Simulation summary

According to rev-vdW-DF2, CoCp(CO)2 adsorbed on bare TiN(100) (coverage 0.86 per nm², intact) (remark: partly dissociated, with a bond stretched by over 18%) has a shortest Co-N bond length between adsorbate and surface of 1.93 Å.